Computed values

[PBEsol] hafnium palladium phosphide (Hf2PdP2) (P63/mmc, no. 194), (10-10)-oriented surface, 13.5 Å thick film: work function = 3.9 eV